DFT results

Crystal & Symmetry & Case & Method & Remark & Result \\
\hline
VTe₂ & P3̄m1, No. 164 & +3.6% shear strain between [1-100] and [0001] & mBEEF & doubtful: the cells may be in different spin or electronic states, so their differences needn't come from the stated change & magnetic moment 0.46 μB/atom \\
RbBrF₆ & R3̄m, No. 166 & -1.5% biaxial strain in the (10-10) plane & PET-OMat-S (machine-learned potential) & - & strain-induced change in total energy 0.572 meV per atom; mean in-plane stress σ∥ (positive = tensile) -0.358 GPa \\